Al4 As3 P4 Sb3 (R3m, rhombohedral) by PBE+D3(BJ) -> density of states within about 0.4 eV of the Fermi level 0.137 states/eV per atom
Hf1 O5 Ti2 (Cm, monoclinic), biaxially strained by +1.2% in the (001) plane by r²SCAN -> density of states within about 0.4 eV of the Fermi level 0.365 states/eV per atom, energy relative to the unstrained cell 3.856 meV/atom, mean in-plane stress, positive in tension 4.156 GPa
Co3 Pd2 Si10 (C2/m, monoclinic) by r²SCAN -> density of states within about 0.4 eV of the Fermi level 0.213 states/eV per atom
Co1 Mn2 Ni1 (Pmmm, orthorhombic), at 8 gigapascals by PW91 -> density of states within about 0.4 eV of the Fermi level 1.251 states/eV per atom, largest spin moment on one atom 2.199 μB
Mo1 Se8 Sn2 V1 (Pm, monoclinic) by LDA -> density of states within about 0.4 eV of the Fermi level 0.417 states/eV per atom
Fe2 Mn9 Pt1 (P4/mmm, tetragonal), lattice fixed to that of Fe2PtNi9 by GGA-PBEsol (remark: doubtful) -> density of states within about 0.4 eV of the Fermi level 1.439 states/eV per atom
Pt2 S1 Se7 Ti2 (P3m1, trigonal), applied [1-100]–[11-20] shear of +3.6% by PBE+D3(BJ) -> density of states within about 0.4 eV of the Fermi level 0.331 states/eV per atom, energy relative to the unstrained cell 3.806 meV/atom, shear stress 1.666 GPa
Al2 C4 Nb3 Ti3 (P-3m1, trigonal) by GGA-PBE -> density of states within about 0.4 eV of the Fermi level 0.323 states/eV per atom
Al5 V2 (P4/mbm, tetragonal), [100] axis strained uniaxially by +0.5% by LDA -> density of states within about 0.4 eV of the Fermi level 0.609 states/eV per atom
N2 Ti1 Zr1 (C2/m, monoclinic) by MS2 -> density of states within about 0.4 eV of the Fermi level 0.381 states/eV per atom
Bi2 Rh1 (P2_1/c, monoclinic), biaxially strained by -1.5% in the (001) plane by LAK -> density of states within about 0.4 eV of the Fermi level 0.285 states/eV per atom
Co2Si-type Ni2Ge, biaxially strained by -0.75% in the (001) plane by LDA -> density of states within about 0.4 eV of the Fermi level 0.491 states/eV per atom
TaMo3As4 (Pmm2) by r2SCAN+rVV10 -> density of states within about 0.4 eV of the Fermi level 0.469 states/eV per atom
Co1 Ir1 Pt2 Si8 (R3m, rhombohedral) by GGA-PBE -> density of states within about 0.4 eV of the Fermi level 0.218 states/eV per atom
Al1 C2 W3 (P6_3/mmc, hexagonal) by GGA-PBEsol -> density of states within about 0.4 eV of the Fermi level 0.648 states/eV per atom
Ge1 Se8 Si1 Sn2 (Cmm2, orthorhombic) by SCAN -> density of states within about 0.4 eV of the Fermi level 0.355 states/eV per atom
Mo2 O12 Re1 W1 (I4mm, tetragonal) by GGA-PBEsol -> density of states within about 0.4 eV of the Fermi level 0.139 states/eV per atom
O8 Rb2 Sc1 Ta2 (P4/mmm, tetragonal) by GGA-PBE -> density of states within about 0.4 eV of the Fermi level 0.363 states/eV per atom
Bi1 Ge1 Mg10 (C2, monoclinic), at 3 gigapascals by GGA-PBE -> density of states within about 0.4 eV of the Fermi level 0.429 states/eV per atom
Fe9CoPd2 (P4/mmm), +1.5% biaxial strain in the (001) plane by GGA-PBEsol -> density of states within about 0.4 eV of the Fermi level 0.860 states/eV per atom, spin polarisation near the Fermi level -47.38 %, largest spin moment on one atom 2.812 μB, energy relative to the unstrained cell 1.981 meV/atom, mean in-plane stress, positive in tension 1.733 GPa
Al1 As1 Mn2 Sc1 (I4mm, tetragonal), FM by GGA-PBEsol -> density of states within about 0.4 eV of the Fermi level 0.678 states/eV per atom, spin polarisation near the Fermi level -0.81 %, largest spin moment on one atom 2.092 μB
S6 Se2 V1 W3 (P3m1, trigonal) by GGA-PBE -> density of states within about 0.4 eV of the Fermi level 0.166 states/eV per atom, spin polarisation near the Fermi level -29.45 %, largest spin moment on one atom 0.982 μB
Li1 Mg1 Mn3 O8 Zn1 (R3m, rhombohedral), biaxially strained by -2.25% in the (0001) plane by GGA-PBEsol -> density of states within about 0.4 eV of the Fermi level 0.203 states/eV per atom, spin polarisation near the Fermi level -91.62 %, largest spin moment on one atom 2.174 μB, energy relative to the unstrained cell 10.89 meV/atom, mean in-plane stress, positive in tension -7.700 GPa
S8 Sn1 Zr3 (Imm2, orthorhombic), lattice fixed to that of Mo3SnS8 by GFN1-xTB (tight binding) (remark: doubtful: it relaxed to a cell whose proportions differ from the given one's by over 8%) -> density of states within about 0.4 eV of the Fermi level 0.288 states/eV per atom